Calculated properties

We ran r2SCAN+SOC on the (101) surface of Sc5PtAu4 [P4/mmm] (9.9 Å film) (remark: doubtful: it includes the strain energy of another functional's geometry) and found that its surface formation energy is 1.56 J/m2.